First-principles data

compound; case; functional; remark; result
Ge–Si oxidation by HO₂⁻(aq) in SiGe modeled as the Ge(OH)₂F-SiH₃ cluster; 3 extra explicit H2O, [etchant] = 1 M, multistep oxidation pathway; ωB97M-V/SMD//B3LYP-D4; "this method missed its lab check; ωB97M-V's barriers for Ge and SiGe are far above those from measured etch rates"; "ΔG‡ at 25 °C (maximum rise in G from the reactants or any prior minimum) 84.5 kJ mol⁻¹; log10 of the Eyring rate constant per bond (s⁻¹) at 25 °C and 1 M etchant -2.0"
cleavage of the Si–O bond by H₃PO₄ in water for the Si(OH)₂F-OSiH₃ cluster model of SiO₂; 3 additional explicit waters, etchant concentration 1 mol/L, associative mechanism, alternative to the lowest-energy path located; ωB97M-V/C-PCM//B3LYP-D4; this method missed its lab check; ΔG‡ at 25 °C (maximum rise in G from the reactants or any prior minimum) 78.4 kJ mol⁻¹
the aqueous cleavage of the Si-N bond of Si(NHSiH3)2F-NHSiH3 (a cluster model of silicon nitride) by HF2⁻ with NH4⁺; 3 further explicit waters, etchant at 1 mol/L, its parts already together, associative path; r2SCAN-D4/SMD//B3LYP-D4; "this method missed its lab check; ωB97M-V's Si-N barriers are far below those from measured etch rates"; "ΔG‡ at 25 °C (maximum rise in G from the reactants or any prior minimum) 40.1 kJ mol⁻¹; log10 of the Eyring rate constant per bond (s⁻¹) at 25 °C and 1 M preassociated etchant 5.8"
aqueous-phase reaction of HF with SiH₂(SiH₃)-SiH₃ (Si cluster model) that breaks the Si-Si bond; no further explicit waters, etchant at 1 mol/L, direct path with no adduct; DLPNO-CCSD(T)/CBS//B3LYP-D4 plus ωB97M-V/SMD solvation; this method missed its lab check; "ΔG‡ at 25 °C (maximum rise in G from the reactants or any prior minimum) 202.4 kJ mol⁻¹; log10 of the Eyring rate constant per bond (s⁻¹) at 25 °C and 1 M etchant -22.7"
the aqueous cleavage of the Si-C bond of Si(OH)3-CH2CH2SiH3 (a cluster model of SiC or SiCO) by water; 3 further explicit waters, in pure water, direct path with no adduct; PBE0-D3(BJ)/SMD//B3LYP-D4; this method missed its lab check; "ΔG‡ at 25 °C (maximum rise in G from the reactants or any prior minimum) 197.2 kJ mol⁻¹; lg(k/s⁻¹) per bond from Eyring theory in pure H2O at 25 °C -21.8"
the aqueous cleavage of the B-N bond of B(NH2)(OH)-NHB(NH2)2 (a cluster model of boron nitride) by HF2⁻; 3 further explicit waters, etchant at 1 mol/L, associative path; PBE0-D3(BJ)/SMD//B3LYP-D4; this method missed its lab check; "ΔG‡ at 25 °C (maximum rise in G from the reactants or any prior minimum) 56.3 kJ mol⁻¹; log10 of the Eyring rate constant per bond (s⁻¹) at 25 °C and 1 M etchant 2.9"
aqueous cleavage of the Ge-S bond of Ge(OH)3-SGeH3 (a cluster model of sulfur-passivated germanium) by H3PO4; explicit solvation by 3 further H2O, 1 mol/L etchant, second pathway other than the lowest identified, proceeding associatively; ωB97M-V/C-PCM//B3LYP-D4; this method missed its lab check; ΔG‡ at 25 °C (maximum rise in G from the reactants or any prior minimum) 106.0 kJ mol⁻¹
Si nitride Si-N bond cleavage by HF + H₃O⁺ (Si(NH₂)₂(OH)-NHSiH₃ cluster, water as solvent); microsolvated by 3 additional H2O, c(preassociated etchant) = 1 mol/L, associative path; DLPNO-CCSD(T)/CBS//B3LYP-D4 plus ωB97M-V/SMD solvation; "this method missed its lab check; probably overstates the barrier, as another protonated group would leave first; ωB97M-V's Si-N barriers are far below those from measured etch rates"; "ΔG‡ at 25 °C (maximum rise in G from the reactants or any prior minimum) 42.6 kJ mol⁻¹; log10 of the Eyring rate constant per bond (s⁻¹) at 25 °C and 1 M preassociated etchant 5.3"
reaction in water in which HO₂⁻ oxidizes the Ge–Si bond of Ge(OSiH₃)₃-SiH₃ (a molecular model of SiGe underneath its native oxide); 3 extra explicit H2O, [etchant] = 1 M, multistep oxidation pathway; r2SCAN-D4/SMD//B3LYP-D4; "this method missed its lab check; another path, with a much lower barrier, may be taken instead; ωB97M-V's barriers for Ge and SiGe are far above those from measured etch rates"; "ΔG‡ at 25 °C (maximum rise in G from the reactants or any prior minimum) 27.3 kJ mol⁻¹; log10 of the Eyring rate constant per bond (s⁻¹) at 25 °C and 1 M etchant 8.0"
cleavage of the Si–O bond by HF in water for the Si(OSiH₃)₂(OH)-OSiH₃ cluster model of SiO₂; 3 additional explicit H₂O, etchant at 1 mol L⁻¹, associative reaction path; LC-ωPBE-D3(BJ)/SMD//B3LYP-D4; this method missed its lab check; "ΔG‡ at 25 °C (maximum rise in G from the reactants or any prior minimum) 62.5 kJ mol⁻¹; log10 of the Eyring rate constant per bond (s⁻¹) at 25 °C and 1 M etchant 1.9"
cleavage by aqueous OH⁻ of the Si–O bond in the PSG cluster model Si(OH)₃-OPO(OH)₂; 3 additional explicit H₂O, etchant at 1 mol L⁻¹, associative reaction path; r2SCAN-D4/SMD//B3LYP-D4; this method missed its lab check; "ΔG‡ at 25 °C (maximum rise in G from the reactants or any prior minimum) 46.5 kJ mol⁻¹; log10 of the Eyring rate constant per bond (s⁻¹) at 25 °C and 1 M etchant 4.6"
aqueous-phase Si–O bond scission via O-attack of NH₂OH on the SiO₂ model cluster Si(OSiH₃)₂(OH)-OSiH₃; 3 additional explicit waters, etchant concentration 1 mol/L, associative mechanism, alternative to the lowest-energy path located; PBE0-D3(BJ)/SMD//B3LYP-D4; this method missed its lab check; ΔG‡ at 25 °C (maximum rise in G from the reactants or any prior minimum) 87.4 kJ mol⁻¹